Co2Ni2GeSi3 [Pm], -0.5% biaxial strain in the (001) plane; optB86b-vdW; computed electronic band gap: 0.00 eV
rhombohedral BaTiO3, +3% (0001) biaxial strain, out-of-plane dimension fixed; rigid-ion Morse (force field) (remark: doubtful); ΔE vs. the undeformed cell: 27.21 meV/atom; half-trace of the in-plane stress tensor (compression negative): 10.56 GPa
wurtzite CdTe [P63mc], at 0.5 GPa; DFT (PBEsol); (V − V_0)/V_0: -1.169 %
tetragonal lead tin hafnium oxide (Pb2SnHf3O9) [P4/mmm]; DFT (PBE); average volume per atom: 14.3 Å3/atom
Ta3Co2Ga6 [Pmmn]; DFT (PBE); maximum site-projected spin moment: 0.000 Bohr magnetons
tetragonal sodium gadolinium oxide (NaGdO2) [I4_1/amd], (001)-plane biaxial strain: +1%; DFT (PBE); lattice parameter a: 4.724 Å; c: 10.49 Å; D_calc: 6.019 g/cm^3; mean NN distance: 2.339 Å; shortest O–X distance (X in the first shell): 2.326 Å; maximum first-shell O–neighbour separation r_max: 2.381 Å; vs experiment: unstrained NaGdO2 (tetragonal α-LiFeO2 structure, I41/amd): a = 4.66, c = 10.52 Å
Cd3S2Se [Cm], -1.5% biaxial strain in the (100) plane; TPSS; CBM effective mass: 0.12 m_e
monoclinic GeSiO4 [P2_1], uniaxial strain ∥ [100]: +3%, transverse dimensions constant; HSE06@PBE; computed smallest direct gap: 6.080 eV